Computed values

| formula | symmetry | method | low-frequency dielectric constant | lab value |
|---|---|---|---|---|
| GaGeO3 | P-31m | r2SCAN | 9.1 | - |
| scheelite-type KIO4 | - | HSE06 | 5.8 | static permittivity 5.09 (scheelite structure, polycrystal, 298 K) |
| Gd2GaSbO7 | Imma | r2SCAN, with HSE06's ε∞ | 22.1 | - |
| Gd2O2Te | I4/mmm | r2SCAN, with HSE06's ε∞ | 22.4 | - |
| Sr5Ta2O10 | P21 | r2SCANh | 15.9 | - |
| Li2Ti4O9 | P-3c1 | r2SCANh | 30.0 | - |
| KTiTaO5 | Pnma | r2SCANh | 18.5 | - |
| Zn3TeSe2 | Cc | r2SCANh | 9.6 | - |
| Sr6CeO8 | Fm-3m | HSE06 | 14.4 | - |
| GeSeS | P2_1/c | r2SCANh | 6.4 | - |
| ZnAl10O16 | R3m | r2SCAN | 8.5 | - |
| ZnBeO2 | Pna2_1 | r2SCANh | 8.1 | - |
| Tl3NbSe4 | I-43m | HSEsol | 19.9 | - |
| Mg2Cd3Se5 | Cmc2_1 | r2SCAN | 8.4 | - |
| alphaII-VO(PO4) | - | r2SCAN | 11.6 | - |
| Ba2Bi2O2Te3 | C2/m | r2SCANh | 45.7 | - |
| Zn2Fe3CrO8 | R-3m | r2SCAN+U, with HSE06's ε∞ | 13.4 | - |
| SrO2 | I4/mmm | r2SCANh | 11.8 | - |
| Ba2Sc2O5 | Ima2 | PBE0 | 18.1 | - |
| K2SrP4O12 | I-4 | PBE0 | 6.4 | - |
| BaAg(SO4)2 | C2/m | r2SCAN, with HSE06's ε∞ | 8.4 | - |
| Ag3Se4Cl | R3m | HSEsol | 8.7 | - |
| Sr3W2O9 | C2/c | HSE06 | 47.2 | - |
| Sm3GaS6 | Cmc2_1 | r2SCAN | 12.9 | - |